First-principles data

Ag3 Al1 in P-6m2, No. 187 was studied in PBEsol, where its volume per atom equals 16.3 A^3/atom.